DFT results

## CrMoAs2 [Pmc2_1, #26]
LDA results
N(E) within ~0.2 eV of E_F: 0.887 states/eV per atom

## Ca4Ag3Ge [R-3m, #166], under 3 GPa
GGA-PBEsol results
N(E) within ~0.2 eV of E_F: 0.412 states/eV per atom

## Hf3ScP4 [P3m1]
LDA results
N(E) within ~0.2 eV of E_F: 0.329 states/eV per atom

## Ni4AgCu [Amm2, #38]
GGA-PBEsol results
N(E) within ~0.2 eV of E_F: 1.602 states/eV per atom
spin polarization around the Fermi energy: -73.86 %
Voigt–Reuss–Hill shear modulus: 57.38 GPa
E_Hill: 156.1 GPa
maximum site-projected spin moment: 0.502 Bohr magnetons
Poisson's ratio from the Hill-averaged bulk and shear moduli: 0.360